Task: estimate the DFT (r2SCAN) result for La₆Au₂S (P2₁/c, #14).
Answer: E_form -0.9 eV atom⁻¹

Q: What does DFT (r2SCAN) give for Hf₅Ge₂Sb₂ (Cmce, #64)?
A: The magnitude of e²qQ/h at the Sb site is 89.5 MHz and the highest ν_NQR(Sb) is 26.0 MHz.

Q: What does r2SCAN+rVV10 give for SrSb₂ (Pnma, #62)?
A: The ε″ (interband, 3 eV) is 19 and the ε″ (interband, 5 eV) is 6.6.

Q: What does DFT (r2SCAN) give for Rh₃In₂Sn (P3̄m1, #164)?
A: The principal component of the electric field gradient at the indium site is -0.54 ×10²¹ V/m², the (Vxx − Vyy)/Vzz at the In site is 0.00, the magnitude of e²qQ/h at the In site is 10.1 MHz, the highest ν_NQR(In) is 1.68 MHz, the principal component of the electric field gradient at the tin site is 1.79 ×10²¹ V/m² and the (Vxx − Vyy)/Vzz at the Sn site is 0.00.

Task: estimate the DFT (r2SCAN) result for MgWFe₄ (F4̄3m, #216).
Answer: ε1 at 633 nm 5.9 and imaginary dielectric function ε2(633 nm) 25

Q: What does r2SCAN+rVV10 give for Cs₂NaNpCl₆ (I4/m, #87)?
A: The E_form is -2.4 eV atom⁻¹.
In experiments on Cs2NaNpCl6 (Fm-3m), the formation enthalpy is -2217.2 kJ/mol, or -2.298 eV/atom (298.15 K).

Q: What does r2SCAN shifted to the HSE06 gap give for CaPbLa₂O₆ (R3, #146)?
A: The direct absorption edge (α = 1 μm⁻¹) is 4.15 eV, the theoretical E_onset − Eg is 0.37 eV, the direct absorption edge (α = 10 μm⁻¹) is 4.26 eV, the direct optical absorption coefficient α at λ = 589 nm is 0.00 per μm and the ideal solar cell efficiency η (thickness L = 0.5 μm, direct absorption) is 0.0 %.

Task: estimate the DFT (r2SCAN) result for Y₁₁Ta₅O₂₈ (C2/m, #12).
Answer: mass density 6.81 g cm⁻³